First-principles data

With r2SCAN+D4, we obtain for 2H-WSeS (No. 186) a calculated band gap of a free layer of 1.84 eV.
With r2SCAN+rVV10, we obtain for Lu2TaC2 (No. 166) a calculated band gap of a free layer of 0.00 eV.
Calculations on TlCdO2Cl (No. 164) with rev-vdW-DF2 yield a calculated band gap of a free layer of 0.45 eV.
Calculations on TlBiSe2 (No. 166) with r2SCAN+rVV10 yield a calculated band gap of a free layer of 1.57 eV.